Cs2Te5 [C2/m], constrained to the Rb2Te5 lattice
functional: MS1
calculated band gap: 0.49 eV

CClN [I4mm], at 4.5 GPa
functional: r²SCAN
hole mass (harmonic mean over directions): 1.152 m_e

Ta5RuGe2 [P-4m2]
functional: PBEsol
energy of formation: -0.29 eV per atom

PdLi8 [I4/mmm]
functional: PBEsol
energy of formation: -0.11 eV per atom